compound	method	log10 of the contact resistivity in Ω cm²
substitutional As on Si site 1 (1 Ge and 3 Si neighbors) in layer 5 of the a-Ti$_{0.50}$(Si,Ge)0.50/Si$_{0.5}$Ge$_{0.5}$ interface (sample 4)	a tunnelling model on r²SCAN (VASP, relaxed)	-9.49
B substituting for Si in plane 3 (site 1, 4 Si neighbors) at the a-Ti$_{0.33}$Si$_{0.67}$/Si interface, sample 2	a tunnelling model on r²SCAN (our DFT code, unrelaxed)	-9.35
As for Si in plane 1 (site 1, with 1 Mo and 4 Si as neighbours) at a contact of amorphous Mo0.33Si0.67 on Si, sample 1	a tunnelling model on HSE06 with spin–orbit coupling	-8.95
In_Ge defect at film site 7 of Ge/a-Ti$_{0.50}$Ge$_{0.50}$ interface sample 1 (coordination environment: 7 Ti, 1 Ge)	a tunnelling model on r²SCAN (VASP, relaxed)	-9.11
Sb_Si defect at film site 4 of Si/a-Ti$_{0.50}$Si$_{0.50}$ interface sample 3 (coordination environment: 7 Ti, 3 Si)	a tunnelling model on r²SCAN (VASP, unrelaxed)	-9.40
C_Si defect at film site 11 of Si/a-Ti$_{0.50}$Si$_{0.50}$ interface sample 7 (coordination environment: 7 Ti, 2 Si)	a tunnelling model on r²SCAN (VASP, relaxed)	-9.12
sample 1 of silicon contacted by amorphous Ti$_{0.33}$Si$_{0.67}$ with the Si atom at site 1 of plane 1 (adjacent to 2 Ti and 3 Si) replaced by S	a tunnelling model on r²SCAN (VASP, relaxed)	-9.28
indium dopant replacing silicon at site 8 of atomic plane 4 (coordinated by 4 Si) at the interface between silicon and amorphous Ti$_{0.50}$Si$_{0.50}$, wide sample 9	a tunnelling model on r²SCAN (VASP, relaxed)	-9.22
sample 3 of silicon contacted by amorphous Ti$_{0.50}$Si$_{0.50}$ with the Si atom at site 2 of plane 2 (adjacent to 1 Ti and 4 Si) replaced by Se	a tunnelling model on HSE06 with spin–orbit coupling	-9.32
Al substituting for Si in plane 2 (site 1, 4 Si neighbors) at the a-Ti$_{0.50}$Si$_{0.50}$/Si interface, sample 14	a tunnelling model on HSE06 with spin–orbit coupling	-8.69
sample 4 of silicon contacted by amorphous Co$_{0.50}$Si$_{0.50}$ with the Si atom at site 3 of plane 1 (adjacent to 3 Co and 2 Si) replaced by Sb	a tunnelling model on r²SCAN (VASP, relaxed)	-9.18
Ga for Si in plane 4 (site 1, with 1 Ge and 3 Si as neighbours) at a contact of amorphous Ti0.50(Si,Ge)0.50 on Si0.5Ge0.5, sample 3	a tunnelling model on r²SCAN (VASP, relaxed)	-9.38
Sb substituting for Si in plane 2 (site 1, 4 Si neighbors) at the a-Mo$_{0.33}$Si$_{0.67}$/Si interface, sample 4	a tunnelling model on HSE06 with spin–orbit coupling	-9.05
As for Si in plane 4 (site 4, with 4 Si as neighbours) at a contact of amorphous Ti0.50Si0.50 on Si, sample 14	a tunnelling model on r²SCAN (VASP, relaxed)	-9.50
substitutional Sb on Si site 1 (1 Ge and 3 Si neighbors) in layer 4 of the a-Ti$_{0.33}$(Si,Ge)0.67/Si$_{0.5}$Ge$_{0.5}$ interface (sample 4)	a tunnelling model on r²SCAN (VASP, relaxed)	-9.50
B substituting for Si in plane 2 (site 2, 4 Si neighbors) at the a-Hf$_{0.50}$Si$_{0.50}$/Si interface, sample 1	a tunnelling model on r²SCAN (VASP, relaxed, spin orbit: False)	-9.16
Sb substituting for Si in plane 3 (site 3, 4 Si neighbors) at the a-Ni$_{0.50}$Si$_{0.50}$/Si interface, sample 4	a tunnelling model on r²SCAN (VASP, relaxed)	-9.39
phosphorus substituted for silicon at site 3 (next to 1 Ge and 3 Si) in atomic plane 5 of wide sample 3 of an amorphous Ti$_{0.50}$(Si,Ge)0.50 contact on Si$_{0.5}$Ge$_{0.5}$	a tunnelling model on HSE06 (VASP, unrelaxed)	-9.27
Ga substituting for Si in plane 2 (site 1, 4 Si neighbors) at the a-Ti$_{0.33}$Si$_{0.67}$/Si interface, sample 1	a tunnelling model on r²SCAN (VASP, relaxed)	-9.20
S for Si in the film (site 23, with 7 Ti, 1 Ge and 1 Si as neighbours) at a contact of amorphous Ti0.50(Si,Ge)0.50 on Si0.5Ge0.5, wide sample 3	a tunnelling model on r²SCAN (VASP, relaxed)	-8.98
substitutional P on Si site 4 (1 Ni, 2 Ge and 2 Si neighbors) in plane 2 of the amorphous Ni$_{0.50}$(Si,Ge)0.50/Si$_{0.5}$Ge$_{0.5}$ interface (sample 4)	a tunnelling model on r²SCAN (our DFT code, on VASP's structure)	-9.08
Ga substituting for Si in plane 3 (site 1, 4 Si neighbors) at the a-Zr$_{0.50}$Si$_{0.50}$/Si interface, sample 3	a tunnelling model on r²SCAN (VASP, relaxed, force limit: 0.01)	-9.19
Si$_{0.5}$Ge$_{0.5}$ contacted by amorphous Ti$_{0.50}$(Si,Ge)0.50 with selenium substituted for germanium at site 17 of the film (adjacent to 5 Ti, 1 Ge and 3 Si, wide sample 3)	a tunnelling model on r²SCAN (VASP, unrelaxed)	-9.00
B substituting for Si in plane 2 (site 1, 4 Si neighbors) at the a-Zr$_{0.50}$Si$_{0.50}$/Si interface, sample 3	a tunnelling model on HSE06 with spin–orbit coupling	-8.81
B for Si in plane 5 (site 1, with 1 Ge and 3 Si as neighbours) at a contact of amorphous Ti0.33(Si,Ge)0.67 on Si0.5Ge0.5, sample 4	a tunnelling model on r²SCAN (VASP, relaxed)	-9.43